Computed values

[r2SCAN+rVV10] 2×1-reconstructed (100) face of silicon with one hydrogen atom chemisorbed on every dimer atom, gain peak (mostly the umbrella of CH3 bonded to C) in the infrared difference spectrum (after less before, reacting groups only, field normal to the surface, 20 cm-1 line width) of the step Si-H* + Hf(NEtMe)4 → Si-NEtMe* + HfH(NEtMe)3, simulation cell of 1.2 nm² (remark: not checked against measurements; this method's intensities are noisy on Si and Ge, and weak ones by twofold or more; the product may have lower forms): infrared intensity gained (per cell, as that of one line of the same height) = 16 km/mol